Compound; Functional; Remark; Bond dissociation energy at 0 K [eV]
gas-phase BClI₂ fragmenting into BClI and atomic iodine; CCSD(T)//ωB97X-D3(BJ); not checked against measurements; 3.30
the gas-phase dissociation Al(CH2tBu)Cl2 → Al(CH2tBu)Cl + Cl; B2GP-PLYP-D3(BJ)//ωB97X-D3(BJ); not checked against measurements; 5.02